First-principles data

[r2SCAN on HSE06 geometries] wurtzite GaN in P63mc, As on N's site next to Li on Ga's site, charge +1, spin 1/2, about C1 symmetry, nucleus: Ga with 4 N at 1.93 to 1.97 Å and 1 Li at 2.58 Å, 4.12 Å from the atom with the most spin (remark: a lower, rearranged state exists): ⁶⁹Ga nuclear quadrupole coupling eQV_zz/h = 7.64 MHz, spin density integrated over the atom's Voronoi cell = 0.002 electrons
[RPBE//rev-vdW-DF2] reaction Mo(CH2CHCH2)Cp(CO)2* → Mo(CH2CHCH2)(CO)2* + (Cp)* on Mo(321) precovered with 10.8 H per nm², slab area 1.67 × 10⁻¹⁴ cm² per cell (remark: the barrier may be too high, as the path starts above the reactants' lowest state; the clean surface was searched harder than the layer): ETS(covered) − ETS(clean), both relative to the gas phase = 2.94 eV
[PBEsol on r2SCAN geometries] Ta2AlC in P63/mmc, Y migration by the vacancy mechanism, starting from Y on Al's site and a vacancy of Al, whose lowest pair has Y moved to Ta's site (remark: not checked against measurements; an upper bound; activation energies built on it missed their lab check): barrier to migration parallel to the (001) plane = 1.05 eV, maximum saddle-point energy of the dopant-moving jumps, with the lowest dopant–vacancy pair as zero = 0.79 eV
[r2SCAN meta-GGA] amorphous Ga-Zn-O with Ga:Zn = 1:1, O atom (bonded to 2 Ga and 2 Zn; 3.02 Å from the defect) at an O vacancy (charge +2; the missing O was bonded to 4 Zn; nearest metals Zn at 2.3 Å, Zn at 2.5 Å, Zn at 2.7 Å, Zn at 2.7 Å and Ga at 3.3 Å) (remark: such values missed their lab check; a learned potential made the glass): electric quadrupole coupling constant C_Q of the O-17 nucleus = 2.64 MHz, quadrupole asymmetry parameter η = 0.45
[PBEsol ΔSCF on r2SCAN+rVV10 geometries] hydroxylated α-cristobalite SiO₂(101) (single silanols, 4.9 OH/nm²), Ga atom (in C2H4Ga; bonded to 2 C, and to 2 O of the surface) of the adsorbed product of the step O-GaEt2* → O-Ga(CH2CH2)* + C2H6 (earlier: GaEt3 binds at O-H and loses Et as C2H6), θ = 0.61 nm⁻² (remark: its lab check passed, but had no case like this; its calibration, in a metal, may not carry over; the product may have lower forms): binding energy Eb of the gallium 2p3/2 level with respect to the vacuum level of the surface without adsorbates (calibrated to one measured line) = 1123.01 eV
[r2SCAN+rVV10] antipolar orthorhombic (Pbca) Hf0.5Zr0.5O2 with N on 3.12% of the anion sites and compensating vacancies on 1.56% of the O sites, clamped to the polar phase's (111) plane at +2% biaxial strain, in its own lowest orientation, one quasi-random Hf16Zr16O61N2 cell: Hf effective coordination number = 6.7, mean Hf bond length = 2.148 Å, Zr effective coordination number = 6.7, mean Zr bond length = 2.164 Å, O effective coordination number = 3.4, mean O bond length = 2.155 Å
[ωB97M-V//ωB97X-D3(BJ)] gas-phase reaction between TiI₄ and SiHCl yielding the insertion product Ti(SiHClI)I₃ (remark: this method missed its lab check on transition metals' reaction enthalpies): H(products) − H(reactants) at 298 K = -127.8 kJ/mol, ΔrG(100 °C, 1 bar) = -70.6 kJ/mol, ΔrG(200 °C, 1 bar) = -54.4 kJ/mol, ΔrG(300 °C, 1 bar) = -38.1 kJ/mol, ΔrG(400 °C, 1 bar) = -21.9 kJ/mol
[rev-vdW-DF2//r2SCAN+rVV10] RuO₂(110) clean surface, reaction NH3 → NH2* + H* (dissociative adsorption), slab model with a 1.18 nm² lateral cell (remark: r2SCAN+rVV10 missed its lab check on barriers; its electronic state is in doubt; r2SCAN+rVV10's magnetism here may be an artefact): surface reaction barrier from the adsorbed reactant, E_act = 0.56 eV, ETS relative to separated reactants = -1.25 eV, energy barrier of the reverse step = 0.02 eV
[LAK ΔSCF on r2SCAN geometries] amorphous Ga-Zn-O with Ga:Zn = 1:5, Ga atom (neighbours O at 1.81, 1.82 and 1.83 Å; H at 1.65 Å; nearest metal Zn at 2.89 Å; 1.65 Å from the defect) at an O vacancy holding two H (charge 0; as two H on metals; the missing O was bonded to 1 Ga and 3 Zn; nearest metals Ga at 1.8 Å, Zn at 2.0 Å, Zn at 2.7 Å, Zn at 2.8 Å and Zn at 3.1 Å) (remark: not checked against measurements; a learned potential made the glass): Ga 2p binding energy relative to the average for gallium in the defect-free film = -0.13 eV
[r2SCAN meta-GGA] amorphous Ga-Zn oxide (Ga:Zn = 2:1), H atom (neighbours Ga at 1.61 Å (which has 2 O), Zn at 1.69 Å (3 O); nearest O at 2.41 and 2.44 Å) at an O vacancy with one H 2.2 Å away (charge -1; as H on metal; the missing O was bonded to 2 Ga and 1 Zn; the metals nearest to the vacant site are Ga at 1.2 Å, Zn at 1.9 Å, Ga at 2.4 Å, Ga at 2.7 Å and Zn at 3.1 Å) (remark: such values missed their lab check, which had only other elements; a learned potential made the glass; metals trap two of the electrons): ²H quadrupole coupling constant C_Q = 0.091 MHz, quadrupole asymmetry parameter η = 0.30
[RPBE] a single Ag adatom at a close-packed step of Ni(100): energy at the lower step edge relative to the terrace = -0.246 eV
[HISS] Ge_3≡Ge• + Cl near the GeO₂/Ge(001) interface, 0.8 Å from interface 1 on the Ge side (remark: one site in one model; the site was built around H, so may be tight; a lower structure may be missing; not checked against measurements): passivation energy E_pass vs. molecular Cl₂ (EF = Ev + Eg/2 of Ge, exothermic if negative) = -1.48 eV, passivation energy with HCl, releasing 1/2 H₂ (negative if exothermic, Fermi level at Ge midgap) = -0.46 eV
[RPBE//r2SCAN+rVV10] initially unpassivated NiAl(110) with nitrogen adsorbed to an areal density of 4.3 atoms/nm², periodic surface cell, 0.92 nm² in area (remark: a rebuilt layer, which a real surface needn't reach; r2SCAN+rVV10 missed its lab check on level shifts): change in surface work function compared with the surface before modification = -0.38 eV
[HISS] m-HfO₂, V_O–V_O center, O sites: CN = 4 to Hf, d_avg = 2.20 Å, and CN = 4 to Hf, d_avg = 2.20 Å, M = 0 μB (q = 0), 1 μB (q = -1), metastable at q = 0 (remark: such values missed their lab check): classical (Franck-Condon) emission energy for radiative electron capture at charge 0 = 0.24 eV, vertical photoionization energy for electron emission from charge state -1 = 1.74 eV
[DD-PBE0 on HSE06 geometries] 4H-SiC, Os_Si, 4H polytype, charge +2, spin 1, on the quasi-cubic site of Si, about C3v symmetry, nucleus: Si with 4 C at 1.87 to 1.94 Å, 3.16 Å from the atom with the most spin, mean of 9 alike (remark: the isotropic part lacks core polarization): isotropic HFCC of ²⁹Si = -16.8 MHz, axial component b of the ²⁹Si hyperfine tensor (A∥ = a + 2b) = -2.78 MHz
[rev-vdW-DF2] fully passivated Si(100)-2×1 with one OH on each dimer atom along one side of the row and one H on each along the other, band of the Si-O stretch of OH bonded to Si (2 modes per cell) at the reacting site before the step O-H* + O-MoO2Cl* → (O)2MoO2* + HCl (earlier: MoO2Cl2 binds at O-H and loses Cl as HCl), computational cell 1.2 nm² in area: ω_harm (intensity-weighted mean) = 781 cm⁻¹
[r2SCAN on r2SCAN+rVV10 geometries] adsorbate-free Al(111), Si atom (bonded to H and 3 Cl, and to Al of the surface) of intact adsorbed SiHCl3, θ = 0.91 nm⁻² (remark: partly dissociated, with a bond stretched by over 18%; at best metastable, as a reacted form is lower): Bader charge on Si in the ground state = 1.35 e, final-state Bader charge of Si, including the core-hole charge = 0.87 e, Bader electrons gained by the adsorbate upon core-hole creation (overestimates the charge transfer) = 0.66
[rev-vdW-DF2] Sc(Me-amd)3 adsorbed on Al/Sc-terminated Al3Sc(111), Me-amd: N,N'-dimethylacetamidinate (remark: this method missed its lab check on binding energies): free energy of adsorption with harmonic vibrational contributions at 300 °C and 10 Pa = -0.39 eV, free energy of adsorption with harmonic vibrational contributions at 400 °C and 10 Pa = -0.02 eV
[LAK on r2SCAN geometries] amorphous indium gallium zinc oxide with an atomic ratio of In:Ga:Zn = 3:2:1, O atom (bonded to 2 In and 2 Zn; 3.01 Å from the defect) at interstitial H (charge -1; as a hydroxyl; nearest metals Ga at 2.5 Å, In at 2.6 Å, Zn at 2.6 Å, Zn at 3.0 Å and In at 3.1 Å) (remark: such values missed their lab check; a learned potential made the glass; it may ionize in a larger cell; metals trap two of the electrons, and in HSE06 such forms are almost never as stable as charge +1; includes a lasting rearrangement of the glass; the sign means little, as η is near 1): electric quadrupole coupling constant C_Q of the O-17 nucleus = -2.20 MHz
[r2SCAN meta-GGA] Nb₂N in P-31m, bound O–vacancy pair, with the vacancy on the N site,, most stable of the nonequivalent N vacancy sites, O neighboring 6 Nb: shortest O-Nb interatomic distance = 2.20 Å, O offset from the closest perfect-lattice N position (a vacancy) = 0.00 Å
[LAK on r2SCAN geometries] amorphous In-Ga-Zn oxide (In:Ga:Zn = 10:1:1), H atom (of a hydroxyl; nearest O at 0.986 and 1.72 Å; its O has In at 2.17 Å (which has 6 O), In at 2.27 Å (5 O), Zn at 2.34 Å (5 O)) at interstitial H (charge -1; as a hydroxyl; nearest metals Ga at 2.4 Å, In at 2.6 Å, In at 2.7 Å, In at 2.7 Å and In at 3.2 Å) (remark: such values missed their lab check, which had only other elements; a learned potential made the glass; metals trap two of the electrons, and in HSE06 such forms are almost never as stable as charge +1; includes a lasting rearrangement of the glass): ²H quadrupole coupling constant C_Q = 0.220 MHz, quadrupole asymmetry parameter η = 0.02
[r2SCAN meta-GGA] SiC (polytype 4H, P63mc) with 3.8×10²⁰ cm⁻³ of In impurities at 0.781% occupancy of the C sublattice, ordered array of neutral impurities on hexagonal (h) sites, 4 nearest-neighbor Si, pure host's r2SCAN lattice, local symmetry 3m, spin-orbit coupling neglected (remark: not checked against measurements; another form is close in energy, and other methods may prefer it): ΔE on doping (lowest sublevel of the split CB edge, majority spin) = -0.078 eV, spectral weight of the lowest level arising from conduction-band-edge splitting in the majority-spin channel = 27 %, ΔE on doping (2nd-lowest sublevel of the split CB edge, majority spin) = 0.024 eV, percentage spectral weight of the second-lowest split CBM level, majority-spin channel = 66 %
[r2SCAN meta-GGA] InGaZnO4 (R3m) with Sn on 6.25% of the Zn sites (7.7×10²⁰ cm⁻³), crystal with Ga and Zn in separate layers, periodic array of neutral dopants, at the undoped r2SCAN lattice, no spin-orbit coupling (remark: not checked against measurements): Fermi energy measured from the bottom of the conduction band in the dopant-free host with as many added electrons and a uniform neutralizing background = 1.423 eV
[optB86b-vdW on r2SCAN geometries] Ru₂Al₃ in I4/mmm, silicon impurity atoms dissolved, element-rich limits at μi = μi(pure element) or where a vacancy formation energy reaches zero, other compounds neglected (remark: the same calculation in r2SCAN missed its lab check; may not be converged with the cell's size; this route is in doubt): Q (V_Ru mechanism, equilibrium, Ru-rich, from the most stable site) = 7.73 eV, equilibrium activation energy Q for diffusion via Ru vacancies in the Al-rich limit, measured from its lowest-energy site = 3.28 eV
[PBEsol on HSE06 geometries] diamond-cubic Ge in Fd-3m, Ag_Ge, at the measured lattice, charge -2, spin 1/2, about Cs symmetry, nucleus: Ge with 4 Ge at 2.44 to 2.45 Å, 3.99 Å from the atom with the most spin, mean of 3 alike (remark: probably depends on the cell's size; sensitive to the k-mesh): spin density integrated over the atom's Voronoi cell = 0.019 electrons
[r2SCAN on r2SCAN+rVV10 geometries] adsorbate-free Ti(0001), O atom (bonded to 6 Ti of the surface) of reacted Mo(CO)6 (split into C4MoO4 (on Ti), C (on Ti), O (on Ti) and CO (on Ti)), θ = 0.84 nm⁻² (remark: other products may be lower): Bader charge on O in the ground state = -1.45 e, final-state Bader charge of O, including the core-hole charge = -0.92 e, Bader electrons gained by the adsorbate upon core-hole creation (overestimates the charge transfer) = 0.51
[HSE06 on r2SCAN+rVV10 geometries] h-BN-like AlN with 8.33% Y substitution on the cation sublattice, layers constrained to be planar, -2% biaxial strain relative to the wurtzite phase's (0001) plane, one Al₄₄Y₄N₄₈ SQS cell (remark: this method missed its lab check): calculated energy band gap (counting any defect levels) = 3.95 eV
[r2SCAN meta-GGA] hexagonal La₂O₃, Si_La–Sr_La center, charge -2, C1 symmetry, local vibrational mode: the highest of 2, mainly a stretch of O-Si (remark: its lab check passed, but had no case like this; the structure may be metastable in r2SCAN): Δω_harm (²⁸Si→³⁰Si at defect Si) = -7.8 cm⁻¹, harmonic isotopic shift on replacing ¹⁶O with ¹⁸O at a site 1.71 Å from the defect's Si = -22.8 cm⁻¹
[PBEsol ΔSCF on r2SCAN+rVV10 geometries] fluorinated wurtzite ZnO(10-10), with 11.9 F per nm², O atom (bonded to H and C, and to Zn of the surface; donating an H bond to F) of intact adsorbed iPrOH, coverage 0.75 per nm² (remark: its lab check passed, but had no case like this; the surface is metastable, as it has a lower form; a bond of the surface opens): binding energy Eb of the oxygen 1s level with respect to the vacuum level of the surface without adsorbates (calibrated to one measured line) = 539.64 eV, O 1s core-level shift with respect to the substrate line = 2.45 eV
[DD-RSH-CAM] ordered Ga₀.₈₇₅Al₀.₁₂₅As in F-43m, Kᵢ, alloy with an ordered atomic arrangement (remark: a lower state may be missing; this method missed its lab check): most positive stable charge = 1 e, lowest value of q among the stable charge states = 0.00 e
[r2SCAN meta-GGA] amorphous indium gallium zinc oxide with an atomic ratio of In:Ga:Zn = 5:1:6, O atom (bonded to 1 In and 3 Zn; to 2 In and 2 Zn without the defect; 3.14 Å from the defect) at an O vacancy with one H 2.5 Å away (charge -1; as H on metal; the missing O was bonded to 2 In and 2 Zn; the metals nearest to the vacant site are In at 1.6 Å, In at 1.9 Å, In at 2.5 Å, Zn at 2.5 Å and Zn at 2.8 Å) (remark: not checked against measurements; a learned potential made the glass; it may ionize in a larger cell; metals trap two of the electrons, and in HSE06 such forms are almost never as stable as charge +1; includes a lasting rearrangement of the glass; without the cell's charged background, about 0.2 eV higher per unit of positive charge; with the core hole its sign may differ): O 1s XPS binding energy shift (initial-state approximation) referenced to the mean of all O sites in the defect-free film = -0.28 eV, O 1s binding energy shift in the initial-state approximation, relative to the same atom without the defect = -0.16 eV
[PBEsol on r2SCAN geometries] RhAl in Pm-3m, Ti_Al (remark: not checked against measurements): solution energy of Ti relative to bulk Ti and bulk Al = 0.48 eV